Calculated properties

1. GaAlNSb (Cm): PBE density of states within about 0.2 eV of the Fermi energy 0.192 states/eV per atom